First-principles data

crystal; space group; functional; mean atomic volume [Å³/atom]
SrCuPtGa2; I-4m2; PET-OMat-S (machine-learned potential); 20.2
Ti2MoRu; Fm-3m; mBEEF; 14.8